formula; symmetry; system; method; energy relative to the unstrained cell [meV/atom]; uniaxial stress, positive in tension [GPa]
TiZnMnO4; Imma, no. 74; -1.5% uniaxial strain along [001]; SevenNet-0 (machine-learned potential); 0.856; -1.526